{"compound": "ordered In0.5Ga0.5As", "space_group": "Cm, no. 8", "system": "-1.2% uniaxial strain along [100]", "method": "MACE-MPA-0 (machine-learned potential)", "atomic volume [Å3/atom]": 27}